DFT results

A F_S center in monoclinic silicon disulfide in P21/c (on the 4e position, fractional coordinates 0.25, 0.14, 0.49) was studied in r²SCAN+rVV10 with HSE06 band edges, where its no. of unpaired e⁻ (charge +1) equals 0.00, its no. of unpaired e⁻ (charge 0) equals 1 and its no. of unpaired e⁻ (charge -1) equals 0.00.
Within r²SCAN with HSE06 band edges, a Vac_O center in rhombohedral tristrontium tungstate in R-3 (18f site at (0.03, 0.18, 0.41)) (remark: further charges may be stable) is found to have a no. of unpaired e⁻ (charge +2) of 0.00, a no. of unpaired e⁻ (charge +1) of 1 and a no. of unpaired e⁻ (charge 0) of 0.00.
Within r²SCAN+rVV10 with HSE06 band edges, a Vac_Te center in monoclinic Mg3Te2Se in Cc (4a site at (0.39, 0.25, 0.64)) (remark: further charges may be stable) is found to have a no. of unpaired e⁻ (charge +2) of 0.00, a no. of unpaired e⁻ (charge 0) of 0.00 and a no. of unpaired e⁻ (charge -1) of 1.
Within r²SCAN with HSE06 band edges, a Vac_Al center in YAM (yttrium aluminum monoclinic) (on the 4e position, fractional coordinates 0.09, 0.68, 0.38) is found to have a no. of unpaired e⁻ (charge -3) of 0.00.